Calculated properties

HfCp2Cl2 adsorbed on Si-terminated HfSi(210) (axes b < c < a) by r2SCAN+rVV10//rev-vdW-DF2 (remark: the same calculation in rev-vdW-DF2 missed its lab check on binding energies) → free energy of adsorption with harmonic vibrational contributions at 200 °C and 10 Pa -0.67 eV, free energy of adsorption with harmonic vibrational contributions at 300 °C and 10 Pa -0.38 eV, free energy of adsorption with harmonic vibrational contributions at 400 °C and 10 Pa -0.10 eV
wurtzite AlN with Mg on 16.7% of the cation sites and Ti on 16.7% of the cation sites, (0001) film at 0% biaxial strain, one quasi-random Al32Mg8Ti8N48 cell, lowest unconstrained path found for polarization reversal in 48 formula units by DFT (LDA) (remark: not checked against measurements) → polarization switching barrier 66.8 meV per formula unit